Compound; Case; Theory; Remark; Result
adsorbed SiF4 on the Ru/Si-terminated (110) surface of CsCl-type RuSi; -; rev-vdW-DF2; this method missed its lab check; "E_ads (negative if bound) -0.20 eV; E_f [HF(g)/SiH4(g)/H2(g) reference] -5.35 eV"
Sn(NMe2)4 adsorbed on Si(100)-(2×1), with one H on each dimer atom; coverage 0.85 per nm², intact; rev-vdW-DF2//r²SCAN+rVV10; "not checked against measurements; at best metastable, as a reacted form is lower in r2SCAN+rVV10"; adsorption energy E_ads (negative = exothermic) -0.60 eV
SiCl2I2 adsorbed on Si-terminated tetragonal MoSi2(112); -; optB88-vdW//rev-vdW-DF2; "the same calculation in rev-vdW-DF2 missed its lab check; an adsorbate has partly split"; "E_ads (negative if bound) -1.07 eV; E_f (vs. HCl(g), SiH4(g), HI(g), H2(g)) -4.02 eV"
N2 adsorbed on the Rh(211) surface; -; r²SCAN+rVV10//rev-vdW-DF2; "the same calculation in rev-vdW-DF2 missed its lab check; the slab's lower magnetic state isn't used"; "E_ads (negative if bound) -0.94 eV; formation energy w.r.t. NH3(g) + H2(g) 1.05 eV"
Hf(OtBu)4 adsorbed on hydroxylated monoclinic ZrO2(-111), with 4.5 bridging OH per nm²; coverage 0.56 per nm², intact; ωB97M-V//r²SCAN+rVV10; "not checked against measurements; a bond of the surface opens"; adsorption energy E_ads (negative = exothermic) -3.20 eV
phenol adsorbed on bare anatase TiO2(101); coverage 0.86 per nm², intact; HSE06-D3//r²SCAN+rVV10; -; adsorption energy E_ads (negative = exothermic) -1.23 eV
CO adsorbed on bare Ti-terminated TiN(111); coverage 1.08 per nm², intact; r²SCAN+rVV10; "this method missed its lab check; the slab's magnetism is unchecked; the slab's magnetism is probably much exaggerated"; adsorption energy E_ads (negative = exothermic) -3.35 eV
Hf(NMe2)4 adsorbed on Ge(100)-(2×1), with one Cl on each dimer atom; coverage 0.78 per nm², intact; rev-vdW-DF2//r²SCAN+rVV10; "not checked against measurements; the gap nearly closes, so it's sensitive to the cell and method; at best metastable, as a reacted form is lower in r2SCAN+rVV10"; adsorption energy E_ads (negative = exothermic) -0.62 eV
RuCp2 adsorbed on amorphous Al2O3 with 7.2 OH per nm²; coverage 0.90 per nm², intact; r²SCAN+rVV10; "not checked against measurements; one small patch, and a learned potential made the glass; the surface is metastable, as it has a lower form"; adsorption energy E_ads (negative = exothermic) -0.87 eV
MgCp2 adsorbed on Ru(0001), with a quarter layer of O in hcp hollows (2×2); coverage 0.99 per nm², intact; vdW-DF2; "not checked against measurements; partly dissociated, with a bond stretched by over 18%"; adsorption energy E_ads (negative = exothermic) -1.34 eV
Al(CH3CH(CH2)CH3)2(acac) adsorbed on Al-terminated RuAl(100); acac: acetylacetonate; RPBE//rev-vdW-DF2; the same calculation in rev-vdW-DF2 missed its lab check; "E_ads (negative if bound) -0.70 eV; formation energy w.r.t. Al(s) + CH4(g) + H2O(g) + H2(g) 10.22 eV"
adsorbed TaBr3 on Al-terminated Al3Ta(110); -; RPBE//rev-vdW-DF2; the same calculation in rev-vdW-DF2 missed its lab check; "E_ads (negative if bound) -2.92 eV; formation energy referenced to solid Ta and gas-phase HBr and H2 -3.17 eV"